Simulation summary

When the reaction C3H7Cl2Si* + H2 → C3H8Cl2Si + H* at a full inhibitor layer of trichloro(propyl)silane (bound by Si(nPr)Cl3 + H* → SiC3H7Cl2* + HCl; 2.6 per nm²) on amorphous Si3N4 with 4.3×10¹⁴ cm⁻² NH2 and 4.3×10¹⁴ cm⁻² NH (10 Pa gas pressure, 1.16 nm² cell) is calculated with transition-state theory on rev-vdW-DF2//r²SCAN+rVV10 (remark: r2SCAN+rVV10 missed its lab check on layers' densities and losses; a higher saddle may lie on the way; its edge-sharing tetrahedra may be unusually reactive; one patch of a glass that a learned potential made; the loss may only thin the layer; the slab has a lower form), the log10 of the net rate per site in s⁻¹ at 150 °C, for this reaction in the absence of competing ones is -21.4, the log10 of the net rate per site in s⁻¹ at 250 °C, for this reaction in the absence of competing ones is -16.8, the log10 of the net rate per site in s⁻¹ at 350 °C, for this reaction in the absence of competing ones is -13.8 and the log10 of the net rate per site in s⁻¹ at 450 °C, for this reaction in the absence of competing ones is -11.5. We ran ωB97M-V//ωB97X-D3(BJ) on gaseous Sb(CF3) (name: (trifluoromethyl)antimony) and found that its multiplicity of the most stable spin state is 3. We ran PBEsol on a surface Si vacancy on Si-terminated NiSi(101) (MnP structure) (topmost atoms moved to the most favorable positions found, as-cut periodicity retained) (remark: the same calculation in r2SCAN missed its lab check on pure metals' adatoms; this form of the face wouldn't be stable in equilibrium) and found that its diffusion barrier Em along [010] is 0.28 eV and its total activation energy of diffusion (E_form + E_mig) in the [010] direction, stoichiometric crystal at 300 °C is 0.97 eV. When layered hexagonal AlN (layers constrained to be planar) with 16.7% of all cations replaced by Sc, exclusively in alternate basal planes (Al40Sc8N48 supercell, zero stress) is calculated with r²SCAN+rVV10, the mean net Bader charge of Al is 2.52 e, the mean net Bader charge of Sc is 1.88 e and the mean net Bader charge of N is -2.41 e. We ran r²SCAN+rVV10 on wurtzite AlN with Zn on 6.25% of the cation sites and W on 2.08% of the cation sites (stress-free, one quasi-random Al44Zn3WN48 cell, uniform polarization reversal through the layered hexagonal structure) and found that its mean anion–cation relative displacement is 1.176 angstrom and its mean effective charge of an anion over its switching displacement is -2.98 e. When a Ta vacancy in a stack of amorphous HfO2 between TaN(001) electrodes (interface 1, first electrode layer from the oxide, 5 nitrogen and 1 oxygen neighbours, N = 8.0×10¹³ cm⁻²) is calculated with r²SCAN (remark: one site in one model; not checked against measurements), the formation energy at the electrode's Fermi level (against bcc Ta) is 0.32 eV. We ran LC-ωPBE-D3(BJ)/SMD//B3LYP-D4 on the aqueous cleavage of the Sn-O bond of Sn(OH)3-OGa(OH)2(H2O) (a cluster model of an oxide of In, Ga, Zn or Sn, such as IGZO or ITO) by HF2⁻ (extra explicit waters: 3, etchant: 1 M, path: new group binds to the metal first) (remark: this method missed its lab check; the metal has fewer neighbors than in many solids, so may react far more easily than its film; the metal may hold too few waters; ωB97M-V's barriers on metals are below measured ones; forms with a further bridge, which can be much lower, were left out) and found that its activation free energy at 25 °C (largest rise from the reactants or any earlier minimum) is 46.2 kJ/mol and its log10 of the per-bond transition state theory rate in s⁻¹ at 25 °C in 1 M etchant is 4.7. When polar o-HfO2 with 6.25% of the cations replaced by Sc and 1.56% of the O sites left vacant as compensation (one Hf30Sc2O63 quasi-random supercell as a single-domain (001) film, equibiaxial strain of -1%, Voigt axes set with 1 on the long axis and 3 on the polarization vector counted from the fluorite structure) is calculated with r²SCAN (remark: not checked against measurements), the elastic stiffness constant C11 is 418 GPa, the elastic stiffness constant C22 is 412 GPa, the elastic stiffness constant C33 is 423 GPa, the elastic stiffness constant C23 is 142 GPa, the elastic stiffness constant C13 is 126 GPa and the elastic stiffness constant C12 is 172 GPa. We ran r²SCAN+rVV10 on antipolar orthorhombic (Pbca) ZrO2 (clamped to the polar phase's (001) plane at -3% biaxial strain, in its own lowest orientation) and found that its volume/cation is 33.28 Å3 and its average in-plane normal stress, (σ1 + σ2)/2, tension positive is -3.3 GPa. When the reactant complex (RC) of MoCl5(g) + SiH(OSiH3)3(g) → Mo(Si(OSiH3)3)Cl4(g) + HCl(g) (doublet; second reactant: a molecular model of a hydride; surface modeled: silica) is calculated with ωB97M-V//ωB97X-D3(BJ) (remark: not checked against measurements), the H_rel (298 K, separated reactants as zero) is -43.4 kJ/mol. We ran r²SCAN on the 18 In atoms in amorphous 1:1:2 indium-gallium-zinc oxide (defect-free, melt-quenched sample 2) (remark: such values missed their lab check, which had only other elements; a learned potential made the glass) and found that its ¹¹⁵In C_Q magnitude averaged over all sites is 220 MHz, its magnitude of the ¹¹⁵In quadrupole coupling constant C_Q averaged over the 11 atoms with 5 O nearest neighbors is 212 MHz and its magnitude of the ¹¹⁵In quadrupole coupling constant C_Q averaged over the 7 atoms with 6 O nearest neighbors is 233 MHz. We ran r²SCAN+rVV10//rev-vdW-DF2 on the elementary step CH3CH(CH3)OH* → CH3CH(CH2)OH* + H* on EtCp-covered Ru(0001) (1.9 EtCp nm⁻²) (supercell area of 1.59 nm²) (remark: the same calculation in rev-vdW-DF2 missed its lab check on clean surfaces' barriers; any barrier to entering the layer is left out) and found that its ETS relative to the gas-phase reactant is -0.11 eV.